Computed values

When ZnWO4 (P2/c) is calculated with evGW0@r²SCAN, the calculated electronic band gap is 4.93 eV.